Calculated properties

At the DFT (PBEsol) level, La2AgAuIn2Ga4 (C2) shows a polycrystalline longitudinal sound velocity of 3.883 km/s, an isotropic aggregate VS of 2.028 km/s and a ΘD (elastic) of 242.6 K.